formula & symmetry & case & functional & result \\
\hline
KNaCo₄Se₄ & C2/m & - & r²SCAN & net magnetization 0.86 Bohr magnetons per atom \\
TlVP₂Br₂ & P6̄m2 & in the InVP₂Br₂ lattice & PBE+D3(BJ) & average DOS within approximately ±0.2 eV of the Fermi level 0.502 states/eV per atom \\